DFT results

Compound	Symmetry	System	Theory	Position of filled surface states above the valence band edge [eV]	Mean of the two principal surface stresses (tension positive) [N/m]
BaAg<sub>2</sub>S<sub>2</sub>(10-12) slab	P-3m1	top layer S, then Ag	DFT (r2SCAN)	0.23	0.2